| formula | system | functional | greatest force pulling the Al back [eV/Å] | rise of the Al at the greatest force [Å] | angle of its flight from the normal (as the Al comes clear) [degrees] | kinetic energy of its lateral motion (as the Al comes clear) [eV] | kinetic energy of the slab (as the Al comes clear) [eV] | largest displacement in the slab (as the Al comes clear) [Å] |
|---|---|---|---|---|---|---|---|---|
| surface obtained by adding 3.6 O atoms per nm² to bare Al(111) | recoil ejection of Al from the surface, one trajectory following a 6.779 eV push of Al directly away from the surface along its normal, 6 Al-Al and 2 Al-O bonds holding it, 0.61 Å beneath the uppermost atom, 0.83 nm² cell at 0 K | r2SCAN molecular dynamics | 2.15 | 2.06 | 27 | 0.11 | 0.55 | 0.87 |